| crystal | symmetry | system | functional | remark | result |
|---|---|---|---|---|---|
| Mg2Cu3Si | P63/mmc | dilute Ir solute | r2SCAN | it replaces Cu | dissolution energy at saturation 0.32 eV; volume change 3.3 Å³ per solute atom |
| full-Heusler Co2MnAl | - | Si as a dilute alloying solute | r2SCAN | it replaces Al | dissolution energy at saturation -0.15 eV; volume change -2.3 Å³ per solute atom |
| BaNb4O6 | P4/mmm, no. 123 | dilute point defect N_O | r2SCAN | - | dissolution energy at saturation 0.63 eV; volume change -0.3 Å³ per solute atom |
| In4Sb3As | P-43m, no. 215 | V as a dilute alloying solute | r2SCAN+rVV10 | it replaces In | dissolution energy at saturation 1.57 eV; volume change -12.6 Å³ per solute atom; solute magnetic moment 2.0 Bohr magnetons |
| Cu3Al | Pmmn, no. 59 | Zr as a dilute alloying solute | r2SCAN | it replaces Al | dissolution energy at saturation 1.22 eV; volume change 9.4 Å³ per solute atom |
| Sc5S6 | C2/m, no. 12 | Cu as a dilute alloying solute | r2SCAN | it replaces Sc | dissolution energy at saturation 1.15 eV; volume change 4.0 Å³ per solute atom |
| half-Heusler NiZnSb | - | W as a dilute alloying solute | r2SCAN | it replaces Zn | dissolution energy at saturation 0.95 eV; volume change 1.6 Å³ per solute atom |
| AlTi3N4 | Pm-3m, no. 221 | Bi as a dilute alloying solute | r2SCAN | it replaces Al | dissolution energy at saturation 3.17 eV; volume change 15.9 Å³ per solute atom |
| CaC2-type YC2 | - | Cu as a dilute alloying solute | r2SCAN | it replaces C | dissolution energy at saturation 1.90 eV; volume change 4.7 Å³ per solute atom; strongest impurity–vacancy binding energy (vacancy on a neighbouring site) 1.06 eV |
| LaFe9Si4 | I4/mcm, no. 140 | Ag as a dilute alloying solute | r2SCAN | it replaces Fe | dissolution energy at saturation 1.13 eV; volume change 9.9 Å³ per solute atom |
| LaRu2As2 | I4/mmm, no. 139 | Al as a dilute alloying solute | r2SCAN | it replaces As | dissolution energy at saturation 0.95 eV; volume change -0.1 Å³ per solute atom |
| CuAl2-type Cr2B | - | dilute point defect Hf_Cr | r2SCAN | - | dissolution energy at saturation 2.63 eV; volume change 9.9 Å³ per solute atom |
| TaSiAs | P4/nmm, no. 129 | Cu as a dilute alloying solute | r2SCAN | it replaces Si | dissolution energy at saturation 0.27 eV; volume change -1.6 Å³ per solute atom |
| Pd8Te | I4/mmm, no. 139 | Sn as a dilute alloying solute | r2SCAN | it replaces Te | dissolution energy at saturation -0.10 eV; volume change -2.0 Å³ per solute atom |
| δ-FeAl3Si2 | Pbcn, no. 60 | In as a dilute alloying solute | r2SCAN | it replaces Al | dissolution energy at saturation 1.02 eV; volume change 6.6 Å³ per solute atom |
| 1T-HfTe2 | - | Mn as a dilute alloying solute | r2SCAN+rVV10 | it replaces Hf | dissolution energy at saturation 0.39 eV; volume change -3.9 Å³ per solute atom; solute magnetic moment 3.9 Bohr magnetons |